DFT results

wurtzite AlN in P63mc, Ca on Al's site next to Mg on Al's site, charge -1, spin 1/2, about Cs symmetry, nucleus: Al with 4 N at 1.89 Å, 4.15 Å from the atom with the most spin, mean of 2 alike by r²SCAN on HSE06 geometries => ²⁷Al quadrupolar coupling constant 0.94 MHz, spin-up minus spin-down electron count in the atom's Voronoi cell 0.000 electrons
α-Al₂O₃, Be at the Al position, charge 0, spin 1/2, about C1 symmetry, nucleus: Al with 6 O at 1.82 to 1.97 Å, 1.87 Å from the atom with the most spin by r²SCAN on HSE06 geometries => ²⁷Al quadrupolar coupling constant -2.09 MHz, spin-up minus spin-down electron count in the atom's Voronoi cell -0.007 electrons